formula & space group & case & theory & remark & result \\
\hline
N_O point defect close to the interface of amorphous Al$_{2}$O$_{3}$ on amorphous In$_{3}$GaZn$_{2}$O$_{8}$ & - & 2.4 Å into the amorphous In3GaZn2O8 from interface 1, at a site bonded to 2 Ga + 1 Zn, Fermi level at the VBM of amorphous In3GaZn2O8, against N2 molecules and O2 molecules & DFT-r2SCAN & one site in one model; not checked against measurements & defect formation energy E$_{f}$ for q = 0 4.51 eV; defect formation energy E$_{f}$ for q = -1 5.74 eV \\
amorphous SiO2 with 4.1 F per nm² & - & etch step (*O)SiF3 + H(g) → *O• + SiHF3(g) (H• breaking the last Si-O back bond, from the Si side; once the site has reacted with 2 HF), at a site where one Si atom starts bonded to F at 1.56, F at 1.57, F at 1.57, O at 1.60 Å, 1.45 nm² cell & ωB97M-V//r2SCAN+rVV10 & not checked against measurements; one patch of a glass that a learned potential made; one site of one small amorphous model; the surface is metastable, as it has a lower form & adsorption energy of the reactant in the initial state, negative when bound 0.02 eV \\
HfO2 & Pca21 & N on O's site next to Zr on Hf's site, charge 0, spin 1/2, on the O site with 3 Hf at a mean 2.10 Å, about C1 symmetry, nucleus: Zr with 6 O at 2.04 to 2.24 Å and 1 N at 2.19 Å, part of the defect, 2.19 Å from the atom with the most spin & DD-PBE0 on HSE06 geometries & the isotropic part is numerically unsure by about 3 MHz; the electron may be partly the host's own; the isotropic part lacks core polarization & isotropic component of the ⁹¹Zr hyperfine tensor 8.52 MHz \\
gallium zinc oxide (amorphous, 2 Ga per 1 Zn) & - & O atom (bonded to 1 Ga and 2 Zn; 3.86 Å from the defect) at an O vacancy with one H 2.0 Å away (charge -1; as H on metal; the missing O was bonded to 2 Ga and 2 Zn; the metals nearest to the vacant site are Ga at 1.5 Å, Zn at 1.6 Å, Ga at 2.0 Å, Zn at 2.7 Å and Zn at 2.8 Å) & DFT-r2SCAN & such values missed their lab check; a learned potential made the glass; metals trap two of the electrons & ¹⁷O quadrupole coupling constant (C_Q) 5.20 MHz; η$_{Q}$ 0.53 \\
reaction Ru(cod)(CO)3* → Ru(CO)3* + cod* on Ru(0001) precovered with 7.5 O per nm² & - & 1.59 nm² cell, cod: 1,5-cyclooctadiene & harmonic transition-state theory on RPBE//rev-vdW-DF2 & a ligand is bound by another atom than usual; the barrier may be far too high, as the path may not begin at the reactant's lowest pose; only an estimate, as no saddle converged; may be too fast, as any rise to the separated fragments isn't counted & log₁₀ of the forward rate constant k$_{f}$ (s⁻¹) at 200 °C 7.0; log₁₀ of the forward rate constant k$_{f}$ (s⁻¹) at 300 °C 8.9; log₁₀ of the forward rate constant k$_{f}$ (s⁻¹) at 400 °C 10.2 \\
a bilayer of GaSe-type GaInSe2 (Se-Ga-In-Se from the bottom) in AbbA AbbA stacking & - & sites lettered from the bottom, anions in capitals & optB86b-vdW & not checked against measurements & potential step ΔV (upper minus lower vacuum) -358.9 mV \\
an antiparallel bilayer of GaSe-type AlSe on ZrS2 in AbC CbbC stacking & - & sites lettered from the bottom, anions in capitals, strained to a common lattice & optB86b-vdW & not checked against measurements & potential step ΔV (upper minus lower vacuum) 202.9 mV \\
Ta_Hf point defect close to the interface of amorphous HfO$_{2}$ on amorphous SiO$_{2}$ & - & site in the amorphous HfO$_{2}$ film, 0.1 Å off interface 2, CN = 7 (O) & DFT-HSE06 & one site in one model; the glass itself may hold the carrier; includes a wider rearrangement of the stack; not converged with the cell's size; this method missed its lab check & Fermi level above the amorphous HfO$_{2}$ VBM at which charge states -1 and -3 have equal formation energy 4.75 eV; E$_{C}$ − E$_{t}$ (-1/-3, a-HfO$_{2}$) 0.81 eV; Fermi level above the amorphous SiO$_{2}$ VBM at which charge states -1 and -3 have equal formation energy 5.21 eV; E$_{C}$ − E$_{t}$ (-1/-3, a-SiO$_{2}$) 2.26 eV; Fermi level above the amorphous HfO$_{2}$ VBM at which charge states -3 and -4 have equal formation energy 5.50 eV; E$_{C}$ − E$_{t}$ (-3/-4, a-HfO$_{2}$) 0.05 eV \\
clean GaN(10-10) & - & reaction N2H4(g) → N2H3* + H* (dissociative adsorption; N2H3 goes to the Ga atom and H to the N atom) at two top atoms that face each other across a trough (bare Ga and bare N), 1.32 nm² cell & ωB97M-V//r2SCAN+rVV10 & r2SCAN+rVV10 missed its lab check on barriers & activation barrier from the adsorbed state 0.23 eV; TS energy vs. separated reactants -1.88 eV; ΔE‡_rev 0.78 eV \\
Ni & Fm-3m & free-standing 1.8 nm thick (111) film, 9 atomic layers & DFT-PBEsol & - & largest atomic moment, m$_{max}$ 0.66 Bohr magnetons; algebraically smallest magnetic moment on any atom (largest moment defined as positive) 0.61 Bohr magnetons; net magnetic moment per 9-atom cell (sum of atomic moments) 5.75 Bohr magnetons \\
(2×1)-reconstructed Ge(100) surface with each dimer atom capped by a single H & - & band of the N-C stretch of CH3 bonded to N (mixed with the C-C stretch of CH3 bonded to C; the lower in wavenumber of 2 such; 3 modes per cell) at the reacting site after the step Ge-H* + Hf(NEtMe)4 → Ge-Hf(NEtMe)3* + HNEtMe, cell area 1.3 nm² & DFT-PBEsol & not checked against measurements; the product may have lower forms & infrared intensity per cell for polarization perpendicular to the surface 14 km/mol \\
clean Cu(100) surface & - & C atom (bonded to H, 2 C and Ru, and to Cu of the surface) of intact adsorbed Ru(EtCp)2, adsorbate coverage of 0.99 per nm² & r2SCAN+rVV10 & partly dissociated, with a bond stretched by over 18% & C–H bond length 1.14 angstrom; d(C–C) 1.45 angstrom; C–Ru bond length 2.53 angstrom; d(C–Cu_surf) 2.07 angstrom; Δz above the uppermost heavy atom of the adsorbate-free surface 2.0 angstrom \\
BeSe & F-43m, #216 & under (111)[1-10] shear, all other stress components relaxed & DFT-PBEsol & not checked against measurements & engineering shear strain at peak shear stress 38.5 % \\
MoN & Pnma, #62 & B interstitial, most stable site: B substituting for N with the N atom pushed out, B with 1 N neighbours, N atoms relaxed off their lattice sites & DFT-r2SCAN & - & smallest ħω of the three localized B modes in a rigid host lattice 57 meV; B vibrational energy ħω (middle of three modes, frozen host lattice) 68 meV; highest B vibrational frequency ħω in the rigid-lattice approximation 142 meV \\
a-InGaZnO (In:Ga:Zn = 1:2:1) & - & In atom (bonded to 6 O; 2.25 Å from the defect) at an O vacancy with one H 3.9 Å away (charge -1; as H on metal; the missing O was bonded to 1 In, 2 Ga and 1 Zn; the metals nearest to the vacant site are Ga at 1.8 Å, In at 2.0 Å, In at 2.2 Å, Zn at 2.5 Å and In at 3.2 Å) & DFT-r2SCAN & not checked against measurements; a learned potential made the glass; the structure isn't a minimum in HSE06; metals trap two of the electrons, and in HSE06 such forms are almost never as stable as charge +1; without the cell's charged background, about 0.2 eV higher per unit of positive charge; with the core hole its sign may differ & initial-state contribution to the In 1s binding energy shift from the average over In atoms in the defect-free film -0.12 eV; initial-state In 1s core-level shift (CLS) from the same atom's binding energy in the pristine structure 0.28 eV \\
Rh interstitial in a-LaAlO$_{3}$ & - & E$_{F}$ = E$_{CBM}$ − E$_{g}$/2 & PBEsol on r2SCAN geometries & not checked against measurements; a learned potential made the glass & equilibrium charge state 1 e \\